* MoW6Nb (Cmmm, no. 65), Nb-site Hf, on 1 of 4 sublattice sites: r2SCAN DOS within ~0.4 eV of EF 0.392 states/eV per atom
* Ga2CuTi6 (P-62m, no. 189), neutral Ga-site vacancy, 27-atom supercell, referenced to the pure elements: r2SCAN defect formation energy 3.12 eV
* Ru2WTi3, (110)-cut slab, with a thickness of about 9 Å: rev-vdW-DF2 work function φ 4.78 eV
* SnZrS2Te2 (Pm, no. 6), freestanding sheet, 1 layer thick: SOGGA (remark: doubtful) work function φ 5.42 eV
* CuIr4(101) surface (I4/m, no. 87), slab thickness = 12.8 Å: PBEsol DOS within ~0.2 eV of EF 0.941 states/eV per atom
* Ti3Zr3SiAs2 (P-62m, no. 189): LDA DOS within ~0.2 eV of EF 0.432 states/eV per atom
* Ni15CoFe4 (P4/mmm, no. 123), Fe-site Mn (site 2 of 2), 25% Mn-doped: PBEsol DOS within ~0.4 eV of EF 0.977 states/eV per atom, spin polarization around the Fermi energy -49.94 %, net spin magnetic moment per cell 22.88 μ_B, highest spin moment of any atom 3.200 μ_B
* stannite-type ZnCu2GeTe4, Ge-site Mn, on 1 of 4 sublattice sites: mBEEF (remark: doubtful: the moment doesn't fit the electron count, so bands are partly filled on this k-mesh) net spin magnetic moment per cell 3.873 μ_B, highest spin moment of any atom 4.226 μ_B
* BiScTe3 (R3m, no. 160), freestanding sheet, 2-layer stack: r2SCAN+D3(BJ) cleaving energy 0.47 J/m^2
* AuNaBr2 (R-3m, no. 166): PET-OMat-S (machine-learned potential) volume per atom 35.9 Å3/atom
* Hf6PtP2 (P-62m): MS-B86bl (remark: doubtful: it includes the strain energy of another functional's geometry) formation energy from the elements -0.89 eV per atom
* hexagonal close-packed Ru(10-11) surface, slab thickness = 6.1 Å: r2SCAN work function φ 4.91 eV [experiment: Ru (hcp, P63/mmc): work function = 4.71 eV (298 K)]
* ZrHfIBr3Cl2 (P1, no. 1): HSE03 (remark: doubtful: the cells may differ in a second way, such as a distortion that only some of them made, so their differences needn't come from the stated change) calculated band gap Eg 0.63 eV
* MgBa2H6 (Fm-3m, no. 225): PBEsol calculated minimum direct band gap 2.239 eV
* ordered Si0.5Sn0.5(100) surface (Pmna, no. 53), 6.3 Å film with H-terminated surfaces: LDA electron affinity (EA) 3.59 eV
* GaRhLa (P4/nmm, no. 129): PBEsol lowest optical-branch frequency at the BZ center (negative for an imaginary mode) 82.92 cm-1
* Ti2HfC3(110) surface (I4/mmm, no. 139), slab thickness = 13.3 Å: LDA work function φ 4.37 eV
* Al2Cu2PtIrTi2 (P-4m2, no. 115): PBEsol+DMFT largest local d moment surviving at long times in the paramagnet 0.139 μ_B, maximum instantaneous local moment of a d shell 1.593 μ_B
* A15 CoV3, Co-site Pt, on 1 of 8 sublattice sites: r2SCAN DOS within ~0.4 eV of EF 0.996 states/eV per atom
* CaZnIn5 (P4/mmm), Na substituting for Ca, 1 in 4: HISS DOS within ~0.4 eV of EF 0.371 states/eV per atom
* NbCrSr2O6 (C2/m, no. 12), O-site F (5-fold site), on 1 of 18 sublattice sites: r2SCAN (remark: not the ground state) cell length a 9.686 Å, unit-cell parameter b 5.572 Å, c 5.588 Å, average distance from the impurity site to the 2 nearest atoms 2.088 Å, change in average atomic volume 0.668 %
* Na3KH4S4 (P1, no. 1): TASK lowest photon energy hν with α ≥ 10 μm⁻¹ 7.722 eV, reflectance at 589 nm 4.030 %, refractive index at a wavelength of 589 nm 1.502, optical extinction coefficient at a wavelength of 589 nm 0.000, refractive index at a wavelength of 193 nm 1.735, optical extinction coefficient at a wavelength of 193 nm 0.022
* Pt3Te8 (R-3), (0001) surface, 3.6 Å film: PBEsol (remark: doubtful) DOS within ~0.2 eV of EF 0.428 states/eV per atom
* Zn2CdHgAs8 (C222): HSE06 (remark: doubtful: it includes the strain energy of another functional's geometry) formation energy from the elements -0.12 eV per atom